Simulation summary

At the r2SCAN+rVV10 level, RbCsAsH (space group Cm) shows a d_NN(As–H) of 1.55 angstrom, a d_NN(Rb–H) of 3.06 angstrom and a d_NN(Cs–H) of 3.21 angstrom. At the r²SCAN level, PdY6P2Se3 (space group C2/m) shows a d_NN(Y–P) of 2.78 angstrom, a d_NN(Y–Pd) of 2.81 angstrom and a d_NN(Y–Se) of 2.87 angstrom. At the r²SCAN level, La2Pt4Ge3P (space group Pm) shows a d_NN(Pt–P) of 2.41 angstrom, a d_NN(Pt–Ge) of 2.48 angstrom and a d_NN(La–Pt) of 3.15 angstrom. At the r2SCAN+U level, Ni2BaRb3F9 (space group P-3m1) shows a d_NN(Ni–F) of 1.98 angstrom, a d_NN(Ba–F) of 2.53 angstrom and a d_NN(Rb–F) of 2.82 angstrom.